At the DFT (PBE) level, Ba2SrCaTi4O12 in I4/mmm (remark: doubtful: the cell and its end members may not have kept one structure) shows a mixing energy relative to BaSrTi2O6 and BaCaTi2O6 in the P4/mmm structure of 0.427 meV atom⁻¹.